Crystal & Functional & Remark & Result \\
\hline
I-42d CuAlS2 (101)/C2/c BiO2 (100) junction & r2SCAN+rVV10 & - & work of interfacial separation 0.74 J m⁻²; d_min (film–substrate) 1.86 Å; interface dipole 1.36 eV \\
I4/mmm TaNi2 (110)/I4/mmm TiGa3 (001) junction & r2SCAN+rVV10 & - & work of interfacial separation 3.80 J m⁻²; d_min (film–substrate) 2.46 Å; CPD 0.58 eV \\
P42/mnm MoO2(100) on P-4m2 HgCdTe2(100) [zincblende (110)] & r2SCAN+rVV10 with HSE06 band edges & this method failed a lab check: a barrier's change between two metals on one substrate & electron Schottky barrier 0.60 eV; hole Schottky barrier -0.17 eV \\
Pbcn Mo2C (010)/P42/n Ag4SiO4 (110) junction & r2SCAN+rVV10 & this method failed a lab check: work of separation & work of interfacial separation 2.88 J m⁻² \\
crystalline Cr3Mo/HfO2 interface, with 2 O/nm² at the interface & r2SCAN with HSE06 band edges & a learned potential made the glass; doubtful & hole Schottky barrier 3.846 eV \\
Pm-3m YMg(110) on Pm-3m LaSn3(110) & r2SCAN+rVV10 & - & work of interfacial separation 2.01 J m⁻²; d_min (film–substrate) 2.91 Å; CPD -0.61 eV \\
I-42d CuAlTe2 (110)/P-4m2 InGaAs2 (112) [zincblende (110)] heterojunction, fit 2 & r2SCAN+rVV10 with HSE06 band edges & not checked against measurements & band offset VBM(CuAlTe2) − VBM(InGaAs2) -0.14 eV; band offset CBM(CuAlTe2) − CBM(InGaAs2) 1.41 eV \\
F-43m AlAs (110)/Pmc21 AlGaN2 (100) [wurtzite (11-20)] heterojunction & r2SCAN+rVV10 with HSE06 band edges & - & band offset VBM(AlAs) − VBM(AlGaN2) 1.54 eV; band offset CBM(AlAs) − CBM(AlGaN2) -0.87 eV \\
Fm-3m PbTe (111)/P-3m1 PtS2 (0001) junction & r2SCAN+rVV10 & - & work of interfacial separation 0.32 J m⁻²; d_min (film–substrate) 3.07 Å; interface dipole -0.66 eV \\
P6/mmm YCo5 (0001)/F-43m InP (111)B junction & r2SCAN+rVV10 & - & d_min (film–substrate) 2.28 Å; interface dipole -1.34 eV \\
P63/mmc InSe(0001) on R-3m Ba3P2O8(0001) & r2SCAN+rVV10 & - & work of interfacial separation 0.22 J m⁻²; d_min (film–substrate) 3.39 Å; interface dipole 0.41 eV \\
ZnO/Zn0.625Mg0.375O interface, (0001) orientation, at the in-plane lattice constant of Al0.25Ga0.75N & HSE06 with spin–orbit coupling & - & band offset CBM(Mg0.375Zn0.625O) − CBM(ZnO) 0.514 eV; calculated energy gap of ZnO 2.451 eV; calculated energy gap of Zn0.625Mg0.375O 3.324 eV \\
Fd-3m Si (100) covered by Pm-3m ZrIr3 (100) & r2SCAN+rVV10 with HSE06 band edges & this method failed a lab check: a barrier's change between two metals on one substrate & electron Schottky barrier 0.53 eV; hole Schottky barrier 0.59 eV \\
Pmc21 AlGaN2(100) [wurtzite (11-20)] on Fdd2 TiP2S6(100) & r2SCAN+rVV10 with HSE06 band edges & - & band offset VBM(AlGaN2) − VBM(TiP2S6) -0.26 eV; band offset CBM(AlGaN2) − CBM(TiP2S6) 1.81 eV \\
Si (110) contacted by ScZn12 & r2SCAN & - & interface energy E_int 0.78 J m⁻² \\
I4/m Nb4N5(100) on C2/m Zn2V2O7(111) & r2SCAN+rVV10 & - & d_min (film–substrate) 1.96 Å; interface dipole -2.19 eV \\
C2/m CuNbO3 (110)/F-43m ErAuSn (100) junction & r2SCAN+rVV10 & - & work of interfacial separation 1.46 J m⁻²; d_min (film–substrate) 2.11 Å; interface dipole 1.25 eV \\
junction between (001)-oriented MoSi2 and (110)-oriented Si & HSE06 & an idealized interface; the same calculation in r2SCAN failed its lab check & electron Schottky barrier height 0.70 eV; valence-band Schottky barrier 0.45 eV \\
I4/mcm Mo2B (101)/P-31m Ta2N (10-10) junction & r2SCAN+rVV10 & - & work of interfacial separation 4.53 J m⁻²; d_min (film–substrate) 2.07 Å; CPD -0.11 eV \\
P21/c NdPO4(001) on Fm-3m Xe(110) & r2SCAN+rVV10 with HSE06 band edges & 4f levels left out & band offset VBM(NdPO4) − VBM(Xe) -0.36 eV; band offset CBM(NdPO4) − CBM(Xe) 0.19 eV \\
Fm-3m AgBr(111) on P-3m1 Pd3P2S8(0001) & r2SCAN+rVV10 with HSE06 band edges & - & band offset VBM(AgBr) − VBM(Pd3P2S8) 1.10 eV; band offset CBM(AgBr) − CBM(Pd3P2S8) 0.52 eV \\
GaAs/In0.1875Al0.4375Ga0.375P interface, (001) orientation, at the in-plane lattice constant of AlAs0.375P0.625 & HSE06 with spin–orbit coupling & - & band offset CBM(In0.1875Al0.4375Ga0.375P) − CBM(GaAs) -0.061 eV; band offset VBM(GaAs) − VBM(In0.1875Al0.4375Ga0.375P) 0.854 eV; calculated energy gap of GaAs 1.410 eV; calculated energy gap of In0.1875Al0.4375Ga0.375P 2.203 eV \\
Pm-3m PbTiO3(100) on P4/nmm NdOCl(001) & r2SCAN+rVV10 & - & work of interfacial separation 0.65 J m⁻²; d_min (film–substrate) 2.66 Å; interface dipole 0.83 eV \\
c-BN (110) contacted by ZrNi2Si2 & r2SCAN with HSE06 band edges & this method failed its lab check & electron Schottky barrier 2.80 eV; hole Schottky barrier 2.98 eV \\